We ran a collision-limit estimate on PBE0-D3(BJ) on the gas-phase reaction Zr(SiMe3)(OMe)3 → Zr(OMe)3 + SiMe3 (remark: not checked against measurements) and found that its log10 of an upper bound on the high-pressure rate constant in s⁻¹ at 200 °C is -7.1, its log10 of an upper bound on the high-pressure rate constant in s⁻¹ at 300 °C is -2.5 and its log10 of an upper bound on the high-pressure rate constant in s⁻¹ at 400 °C is 0.7. We ran B2GP-PLYP-D3(BJ)//ωB97X-D3(BJ) on the gas-phase dissociative ionization e⁻ + MoF5(NHtBu) → MoF5 + NHtBu⁺ (rearranged) + 2 e⁻ (remark: not checked against measurements) and found that its thermochemical threshold Eth(0 K) is 7.40 eV. We ran harmonic transition-state theory on optB88-vdW//rev-vdW-DF2 on the surface reaction CH₂OH_ads → CH₂_ads + OH_ads over Mo(321) (remark: the same calculation in rev-vdW-DF2 missed its lab check on barriers) and found that its log10 of the forward rate constant in s⁻¹ at 200 °C is 11.0, its log10 of the forward rate constant in s⁻¹ at 300 °C is 11.3, its log10 of the forward rate constant in s⁻¹ at 400 °C is 11.6 and its base-10 logarithm of the per-site reverse rate constant in s⁻¹ at 300 °C and unit coverages is -5.2. When the Sn–vacancy pair moving on the Ta sublattice in Ta in No. 229 (path: the lowest for long-range travel) is calculated with PBEsol, the diffusion energy barrier is 0.98 eV. When wurtzite Al₀.₇₅Sc₀.₂₅N alloyed with Ca and Si at 2.08% and 2.08% of the cation sites, respectively (cell and ions relaxed to zero stress, one Al₃₄Sc₁₂SiCaN₄₈ SQS cell, single ferroelectric domain) is calculated with PBEsol (remark: not checked against measurements), the elastic constant C11 is 303 GPa, the elastic constant C12 is 142 GPa, the elastic constant C13 is 126 GPa, the elastic constant C33 is 228 GPa and the elastic constant C44 is 94 GPa. When an isolated pair of neutral F and Nb atoms (lowest electronic state found, head-on collision, by centre-of-mass energy) is calculated with scalar-relativistic PBE0 (remark: not checked against measurements), the turning-point distance for a collision energy of 1000 eV is 0.4518 Å and the turning-point distance for a collision energy of 3000 eV is 0.2956 Å. When an O atom (bonded to 3 In and 1 Ga; 3.38 Å from the defect) at interstitial H (charge -1; as H on metal; nearest metals Zn at 1.9 Å, In at 1.9 Å, In at 2.1 Å, In at 3.2 Å and In at 3.3 Å) in amorphous oxide with a metal composition of In:Ga:Zn = 2:2:1 is calculated with r2SCAN (remark: such values missed their lab check; a learned potential made the glass; usually not the lowest form at this charge), the C_Q(¹⁷O) is -1.30 MHz and the quadrupolar asymmetry is 0.39. We ran PBEsol ΔSCF on r2SCAN+rVV10 geometries on a surface Zn atom (bonded to 3 O, and to F of the adsorbate; 1.5 Å below the adsorbate-free surface's top heavy atom) beside the adsorbed product of the step O-H* + WF6 → O-WF5* + HF on (0001)-oriented wurtzite-phase ZnO, surface-hydroxylated to 5.6 bridging OH groups/nm² (adsorbed at an areal density of 0.92/nm²) (remark: its lab check passed, but had no case like this; the slab has an unscreened polarization field; the slab's own field lowers the top's lines by roughly 0.2 eV against the substrate's; the product may have lower forms) and found that its EB(Zn 2p3/2) − EB(substrate Zn 2p3/2) is 0.09 eV.